r2SCAN+rVV10 gives α-lithium iridate(0 1 0) surface (space group C2/m) (12.6 Å thick film) a surface energy of 2.89 J/m2. MACE-MPA-0 (machine-learned potential) predicts that rhombohedral Sr₂AsCl (space group R3̄m) has a formation energy of -1.73 eV/atom. PET-OMAD-S (machine-learned potential) predicts that orthorhombic CaGaAl₂ (space group Pnma) has a shear modulus (Hill average) of 34.22 GPa, a Young's modulus (Hill average) of 83.10 GPa, a Poisson's ratio (Hill average) of 0.214, a longitudinal speed of sound in a polycrystal of 5.422 km/s, a transverse speed of sound in a polycrystal of 3.269 km/s and an elastic Debye temperature of 388.6 K. rVV10 predicts that a sheet of HfSn2PtSe8 (space group Cm) (1 layer) has an electron affinity of 5.08 eV. MS-B86bl gives triclinic Pd₂Sn₂Te₅Se₃ (space group P1) a density of states within about 0.4 eV of the Fermi level of 0.495 states/eV per atom. HSE12s+SOC gives Heusler Ni₂CuSb(1 1 0) surface (4.2 Å thick film) a calculated band gap of 0.00 eV. B1WC gives V_Ga× (site 2 of 4) in monoclinic Ga₄Al₃N₅P₂ (space group Cm) (28 atoms/cell) (remark: doubtful: the moment doesn't fit the electron count, so bands are partly filled on this k-mesh) a calculated widest gap near the Fermi level of 0.334 eV, a calculated gap between filled and empty levels of 0.000 eV, a net spin moment of the cell of 2 μB and a largest spin moment on one atom of 0.509 μB. r2SCAN+SOC predicts that V_Te× (site 2 of 7) in monoclinic HfZr₃SeTe₇ (space group Pm) (24-atom cell, chemical potentials of the pure elements) (remark: doubtful: it includes the strain energy of another functional's geometry) has a formation energy of 3.14 eV. DFT-PBEsol predicts that monoclinic Cr₄Fe(1 0 0) surface (space group C2/m) (11.5 Å thick film) has a density of states within about 0.2 eV of the Fermi level of 1.134 states/eV per atom, a spin polarisation near the Fermi level of 24.17 % and a largest spin moment on one atom of 1.639 μB. OFR2 predicts that monoclinic Nb₃Rh₇(1 0 0) surface (space group C2/m) (6.9 Å thick film) has a density of states within about 0.2 eV of the Fermi level of 0.770 states/eV per atom. DFT-HSE06 predicts that cubic ZrAu₂Al(1 1 0) surface (space group Fm3̄m) (9.3 Å thick film) has a calculated band gap of 0.00 eV. TPSSh gives Fᵢ× in rhombohedral RuAgBi₂O₆ (space group R3) (30 atoms/cell) (remark: doubtful: the run may have ended in a false, metastable or unconverged electronic or spin state) a calculated gap between filled and empty levels of 0.000 eV, a net spin moment of the cell of 6.001 μB and a largest spin moment on one atom of 1.856 μB. DFT-HSE06 predicts that monoclinic NiAu₂(0 0 1) surface (space group C2/m) (20.1 Å thick film) has a net magnetic moment of 0.34 μB/atom. PBEsol0+SOC predicts that RbTlIn2I2Cl2 (space group P2/m) has a shear modulus (Hill average) of 6.05 GPa, a Young's modulus (Hill average) of 16.23 GPa, a highest zone-centre vibration of the computed cell of 105.7 cm⁻¹, a Poisson's ratio (Hill average) of 0.342, a longitudinal speed of sound in a polycrystal of 2.360 km/s and a transverse speed of sound in a polycrystal of 1.156 km/s. DFT (LDA) gives a neutral Ir vacancy (site 1 of 2) in CrIr2Rh (space group I-4m2) (32-atom cell) a density of states within about 0.4 eV of the Fermi level of 1.020 states/eV per atom, a spin polarisation near the Fermi level of 15.81 % and a largest spin moment on one atom of 1.303 μB. DFT-PBEsol gives tetragonal HfTaNb₂Ni₄Si₈ (space group I4mm) a volume of 13.7 Å³/atom. DFT-r2SCAN predicts that cubic Sc₂Ni₆B(1 1 1) surface (space group Fm3̄m) (17.3 Å thick film) has a surface energy of 1.75 J/m2. LDA (VWN) predicts that Sr2Hg4In2BiSb (space group Cm) has a density of states within about 0.4 eV of the Fermi level of 0.313 states/eV per atom. BEEF-vdW predicts that the (110) surface of Fr2Ni3Te4 (space group Fmmm) (8.6 Å film) has a work function of 3.49 eV. r2SCAN-L gives I substituting for Te in Y2TeSe (space group P4mm) (1 in 8) a density of states within about 0.4 eV of the Fermi level of 0.507 states/eV per atom. DFT-HSE06 predicts that the (001) surface of KNaRu2O6 (space group C2/c) (13.7 Å film) (remark: not the ground state; doubtful) has a largest spin moment on one atom of 0.639 μB. DFT-r2SCAN gives rhombohedral Ti₂Ni₃Cu₃(101̄0) surface (space group R32) (3.9 Å thick film) a calculated band gap of 0.00 eV. DFT-HSE06 predicts that tetragonal Ti₂Te(1 0 1) surface (space group I4/mmm) (13.0 Å thick film) (remark: doubtful: it includes the strain energy of another functional's geometry) has a surface energy of 1.66 J/m2. DFT-r2SCAN gives Te_Al in chalcopyrite copper aluminium diselenide (space group I4̄2d) (1/8 substitution) a calculated gap between filled and empty levels of 0.000 eV.